Computed values

Sn3Ge5 [P3m1], +2% uniaxial strain along [1-100], other dimensions held | GFN1-xTB (tight binding) | energy relative to the unstrained cell: 3.142 meV/atom | uniaxial stress, positive in tension: 1.834 GPa
ordered Zr0.75Ti0.25O2 [I-42m], under biaxial strain of -1% in the (001) plane | rigid-ion Morse (force field) | volume: 11.0 Å³/atom